Calculated properties

r2SCAN+rVV10 predicts that rock-salt PaN(100) covered by cubic HfW$_{2}$(100) has a work per unit area to separate the interface into two free surfaces of 3.48 J/m², a shortest nearest-neighbour distance across the interface of 2.11 Å and a contact potential difference Φ(HfW$_{2}$) − Φ(PaN) of 1.48 eV.
r2SCAN+rVV10 gives TiO$_{2}$(110) (P4$_{2}$/mnm) covered by tetragonal AgInS$_{2}$(101) a work per unit area to separate the interface into two free surfaces of 0.702 J/m², a shortest nearest-neighbour distance across the interface of 2.22 Å and an interface dipole of 0.677 eV.
r2SCAN+rVV10 predicts that Al(001) on Mg-ended KMgF3(001) (cubic perovskite structure) (remark: this method failed a lab check: a work of adhesion's change between two substrates) has a reversible work per unit area to separate the interface into two free surfaces of 0.350 J/m², a min(W$_{sep}$, 2γ_metal) of 0.353 J/m² and a contact angle of 135 deg.
r2SCAN+rVV10 gives Fm-3m YN(100) on P4/nmm PrSF(001) a work per unit area to separate the interface into two free surfaces of 0.539 J/m², a shortest nearest-neighbour distance across the interface of 3.12 Å and an interface dipole of -1.05 eV.
r2SCAN+rVV10 gives R-3m YOF(0001) on Fm-3m HgF2(111) a work per unit area to separate the interface into two free surfaces of 1.29 J/m², a shortest nearest-neighbour distance across the interface of 2.34 Å and an interface dipole of 0.0738 eV.
r2SCAN+rVV10 predicts that fcc Pt(100) covered by orthorhombic ScGe$_{2}$(010) has a work per unit area to separate the interface into two free surfaces of 4.75 J/m², a shortest nearest-neighbour distance across the interface of 2.54 Å and a contact potential difference Φ(ScGe$_{2}$) − Φ(Pt) of -0.744 eV.
r2SCAN+rVV10 predicts that tetragonal CuInSe$_{2}$(101) covered by tetragonal Sr$_{4}$P$_{2}$O(110) has a work per unit area to separate the interface into two free surfaces of 1.04 J/m², a shortest nearest-neighbour distance across the interface of 2.49 Å and an interface dipole of -3.01 eV.
r2SCAN+rVV10 gives perovskite YScO$_{3}$(100) covered by bcc Nb(110), lattice match 2 (remark: this method failed a lab check: work of separation) a work per unit area to separate the interface into two free surfaces of 2.16 J/m².